formula & symmetry & functional & energy of formation [eV/atom] \\
\hline
AgLiTl$_2$I$_2$Cl$_2$ & Pmm2 & vdW-DF-C09 & -1.10 \\
Ag$_2$MgSiSSe$_3$ & Cm & DFT-HSE06 & -0.66 \\